MACE-MPA-0 (machine-learned potential) gives rhombohedral CoPt₃Cu₃ in R3m a bulk modulus K of 184 GPa. r2SCAN+rVV10 predicts that a neutral palladium vacancy (next to 2 Al and 10 Pd) in cubic Pd₇Al in Fm3̄m (32-atom cell, Al-rich) (remark: doubtful: it includes the strain energy of another functional's geometry) has an E_form of 1.13 eV. r²SCAN gives B substituting for C (next to 3 Mn and 3 Ti) in MnTi3C2As2 in P3m1 (1 in 8) a unit-cell edge length a of 3.204 Å, a c lattice constant of 11.56 Å, an average distance from the dopant site to its 6 nearest neighbors of 2.180 Å and a volumetric strain based on volume per atom of 0.604 %. WC predicts that orthorhombic Sr₂CaMgCl₈ in Immm (remark: doubtful: it includes the strain energy of another functional's geometry) has an excess enthalpy over a mechanical mixture of Cmmm SrCaCl₄ and Cmmm SrMgCl₄ of 1.555 meV atom⁻¹.